[r²SCAN+U shifted to the HSE06 gap] TlNiInF6 in P312: refractive index at 589 nm (across c) = 1.59, refractive index at 589 nm (along c) = 1.58
[r²SCAN+rVV10 shifted to the HSE06 gap] BaCaZnAs2 in Cmc21: refractive index at 589 nm (along a) = 3.77, refractive index at 589 nm (along b) = 3.81, refractive index at 589 nm (along c) = 3.49